Crystal, Case, Theory, Zero-point energy [eV], Harmonic frequency of the softest vibrational mode [1/cm], Highest harmonic frequency [1/cm]
gaseous VO(NH2)⁺, "doublet, cation of: amidooxovanadium", ωB97X-D3(BJ), 0.783, 258, 3591